Computed values

Within r²SCAN, Pt2CuB (space group Cmcm, No. 63) is found to have an atomic volume of 12.5 Å³/atom.